| Formula | Symmetry | Case | Theory | Remark | Substitution energy E_sub [eV] |
|---|---|---|---|---|---|
| Li4SSe | P4/mmm | P substituting for S, 1 in 4 | DFT-HSE06 | doubtful: it includes the strain energy of another functional's geometry | 3.4 |
| NbW4Zr | F-43m | iron replacing tungsten (Fe_W), substitution level 1/16 | MACE-MPA-0 (machine-learned potential) | - | 0.2 |
| Ba2CdO6Po | Fm-3m | nitrogen replacing oxygen (N_O), substitution level 1/24 | DFT (LDA) | doubtful: it includes the strain energy of another functional's geometry | 5.2 |
| hexagonal CW | - | lanthanum replacing tungsten (La_W), substitution level 1/18 | PET-OMAD-S (machine-learned potential) | - | 6.2 |
| Al8CoLa2 | Cmmm | mercury replacing aluminum (Hg_Al) (site 3 of 3), substitution level 1/24 | DFT-PBEsol | - | 0.5 |
| Ag5Pd | Cmmm | nickel replacing palladium (Ni_Pd), substitution level 1/6 | SevenNet-l3i5 (machine-learned potential) | - | 1.1 |
| Pt5S8Se2 | P-3m1 | bromine replacing selenium (Br_Se), substitution level 1/6 | r2SCAN+D3(BJ) | - | 0.6 |
| SrInB2O6 | R-3 | Cd substituting for In, 1 in 4 | optPBE-vdW | doubtful: it includes the strain energy of another functional's geometry | 2.8 |
| HfN6NbTi4 | P4mm | zirconium replacing hafnium (Zr_Hf), substitution level 1/4 | N12 | doubtful: it includes the strain energy of another functional's geometry | 0.3 |
| As4CaPd6 | P-6m2 | zinc replacing arsenic (Zn_As) (9-fold site), substitution level 1/12 | DFT-PBEsol | - | -0.6 |
| CuGa2LiSe4 | I-42m | silicon replacing gallium (Si_Ga), substitution level 1/10 | DFT-HSE06 | - | 2.1 |
| CaPd3Sb4Sr2 | C222 | indium replacing palladium (In_Pd) (8-fold site), substitution level 1/9 | DFT-HSE06 | - | 0.2 |
| SrRu2P2 | I4/mmm | Pd substituting for Ru, 1 in 10 | DFT-PBEsol | - | 0.3 |
| LiNbO2 | P63/mmc | ruthenium replacing lithium (Ru_Li), substitution level 1/8 | r2SCAN-L | - | 7.2 |
| LaNi4Y2Zn2 | C2/m | scandium replacing yttrium (Sc_Y), substitution level 1/8 | r2SCAN+SOC | doubtful: it includes the strain energy of another functional's geometry | 0.0 |
| CuGe2InO6 | R3 | lead replacing copper (Pb_Cu), substitution level 1/4 | PET-OMat-S (machine-learned potential) | - | 0.3 |
| delta-Al3Ni2 | P-3m1 | Pb substituting for Al (11-fold site), 1 in 18 | PET-MAD-S 1.6 (machine-learned potential) | - | 1.8 |
| GaInSe3 | P21/m | cadmium replacing indium (Cd_In), substitution level 1/8 | DFT (LDA) | doubtful: it includes the strain energy of another functional's geometry | 0.8 |
| AgSbTe2 | I41/amd | lead replacing antimony (Pb_Sb), substitution level 1/8 | DFT (LDA) | doubtful | -0.4 |
| Pd3Te8 | R-3 | tin replacing palladium (Sn_Pd), substitution level 1/9 | PET-MAD-S 1.6 (machine-learned potential) | - | 0.8 |
| Au2GaSn2 | Cmc21 | cadmium replacing gallium (Cd_Ga), substitution level 1/6 | DFT-r2SCAN | - | 0.3 |
| half-Heusler CoSnTa | - | lead replacing tin (Pb_Sn), substitution level 1/8 | SevenNet-0 (machine-learned potential) | - | 1.2 |
| A-site-ordered perovskite Al4Mn3O12Y | - | cadmium replacing manganese (Cd_Mn), substitution level 1/6 | DFT-PBEsol | not the ground state | 2.9 |
| CaMnC2O6 | R-3 | Bi substituting for Ca, 1 in 4 | LAK | doubtful: it includes the strain energy of another functional's geometry | 7.5 |
| Ca2Pd6Ga | C2/m | In substituting for Pd (11-fold site), 1 in 24 | DFT-r2SCAN | - | -0.3 |
| B2 WMo | Pm-3m | Nb substituting for W, 1 in 16 | DFT-HSE06 | doubtful | -0.6 |
| As3GaIn2 | R3 | tin replacing indium (Sn_In) (site 2 of 2), substitution level 1/8 | r2SCAN+D3(BJ)-ATM+SOC | doubtful: it includes the strain energy of another functional's geometry | 1.2 |
| AuPd2Pt | C2/m | indium replacing gold (In_Au), substitution level 1/9 | MACE-MPA-0 (machine-learned potential) | - | -1.2 |
| As4Cd2Ge | Pnma | hafnium replacing cadmium (Hf_Cd), substitution level 1/8 | DFT-HSE06 | doubtful: it includes the strain energy of another functional's geometry | 0.5 |
| NbW7 | P4/mmm | molybdenum replacing tungsten (Mo_W) (site 4 of 4), substitution level 1/28 | optB86b-vdW | doubtful: it includes the strain energy of another functional's geometry | 0.0 |
| O2SbSc2 | I4/mmm | germanium replacing antimony (Ge_Sb), substitution level 1/5 | DFT (LDA) | doubtful: it includes the strain energy of another functional's geometry | 0.9 |
| As4BGaIn2 | Pmm2 | nitrogen replacing arsenic (N_As) (next to 2 B), substitution level 1/16 | MACE-MPA-0 (machine-learned potential) | - | 0.2 |